Task: estimate the r²SCAN result for C diffusing interstitially in MoP (P-6m2) (at the highest saddle for diffusion within the (001) plane, C next to 2 P and 2 Mo).
Answer: lower C vibrational frequency ħω normal to the jump path in a rigid host lattice 74 meV and higher C vibrational frequency ħω normal to the jump path in a rigid host lattice 117 meV